1. α-aluminium oxide (space group R-3c, #167), interstitial ruthenium (Ru$_{\mathrm{i}}$), total magnetic moment 1 μB for q = -1 and 0 μB for q = -2: DFT-HSE06 (remark: one charge is never the lowest (negative U); such values missed their lab check) Franck–Condon energy E$_{FC}$ in final charge state -1, from the ground-state geometry of initial charge state -2 1.67 eV, Huang–Rhys factor for lattice relaxation after the charge-state change -2 → -1, evaluated in charge state -1 49, effective phonon energy ħΩ in charge state -1, along the -1/-2 configuration coordinate 28 meV, Franck–Condon energy E$_{FC}$ in final charge state -2, from the ground-state geometry of initial charge state -1 1.74 eV, Huang–Rhys factor for lattice relaxation after the charge-state change -1 → -2, evaluated in charge state -2 41, effective phonon energy ħΩ in charge state -2, along the -1/-2 configuration coordinate 36 meV